GaN (gallium nitride), Fe interstitial, net charge: +2, number of unpaired electrons: 4 by r2SCAN meta-GGA -> on-site force constant of Fe (softest direction) 10.1 eV/Å², on-site force constant of Fe (intermediate direction) 18.5 eV/Å², on-site force constant of Fe (stiffest direction) 18.5 eV/Å²